crystal, space group, system, method, strain energy [meV atom⁻¹], "average in-plane normal stress (+ tensile, − compressive) [GPa]"
SnHfO3, No. 160, (0001)-plane biaxial strain: -1.5%, mBEEF, 6.565, -4.619